{"compound": "Y2ScN3", "space_group": "P-3m1, no. 164", "system": "(11-20)-oriented surface, 10.0 Å thin film", "method": "HSEsol", "computed band gap [eV]": 1.52}
{"compound": "AuBiTe", "space_group": "P213, no. 198", "method": "HSE12s", "computed band gap [eV]": 0.00}
{"compound": "YTiPd6", "space_group": "Pmm2, no. 25", "method": "hybrid DFT (HSE06)", "computed band gap [eV]": 0.00}
{"compound": "arsenopyrite-type rhodium diphosphide", "observed": "optical gap 1.0 eV (powder, 298 K, approximate, diffuse reflectance)", "method": "hybrid DFT (HSE06)", "computed band gap [eV]": 0.82}
{"compound": "Cs2CaClI3", "space_group": "Immm, no. 71", "system": "(010)-oriented surface, 12.1 Å thin film", "method": "HISS", "computed band gap [eV]": 5.20}
{"compound": "BaMgAu", "system": "(101)-oriented film, around 12 Å in thickness, indices relative to the ordered structure's axes, outermost Au exchanged for Ge", "method": "DFT (PBEsol)", "computed band gap [eV]": 0.00}
{"compound": "Ir6CoGa5", "space_group": "Immm, no. 71", "system": "(001)-oriented surface, 19.1 Å thin film", "method": "DFT-LDA", "computed band gap [eV]": 0.00}
{"compound": "scandium orthotantalate", "space_group": "P2/m, no. 10", "system": "nanosheet, 1 monolayer", "method": "HSE06+D3(BJ)", "computed band gap [eV]": 5.17}
{"compound": "Li2TeF6", "space_group": "P312, no. 149", "method": "hybrid DFT (HSE06)", "computed band gap [eV]": 4.64}
{"compound": "LaAuS2", "space_group": "R-3m", "method": "N12-SX", "computed band gap [eV]": 3.19}
{"compound": "UCuBi2", "space_group": "P4/nmm, no. 129", "system": "(100)-oriented surface, 4.5 Å thin film", "method": "mTASK", "remark": "not the ground state", "computed band gap [eV]": 0.00}
{"compound": "YbNiGa", "space_group": "Pnma, no. 62", "system": "(001)-oriented surface, 3.7 Å thin film", "method": "DFT (PBEsol)", "computed band gap [eV]": 0.00}
{"compound": "Ag2In2Te3Se", "space_group": "C2, no. 5", "method": "mBJ", "computed band gap [eV]": 0.92}
{"compound": "Cs2NaVO4", "space_group": "P21/m, no. 11", "system": "(010)-oriented surface, 15.3 Å thin film", "method": "hybrid DFT (HSE06)", "computed band gap [eV]": 4.90}
{"compound": "ScPt2In", "space_group": "P4/mmm, no. 123", "system": "(110)-oriented surface, 17.0 Å thin film", "method": "DFT (r2SCAN)", "computed band gap [eV]": 0.00}
{"compound": "RbScS2", "space_group": "R-3m, no. 166", "system": "(11-20)-oriented surface, 7.6 Å thin film", "method": "hybrid DFT (HSE06)", "computed band gap [eV]": 3.25}